formula	symmetry	functional	remark	result
YMn2Sn2	I4/mmm	BEEF-vdW	not the ground state	theoretical electronic band gap 0.00 eV
Zn5Ti	Cmmm	GGA-PBEsol	-	E_f -0.14 eV atom⁻¹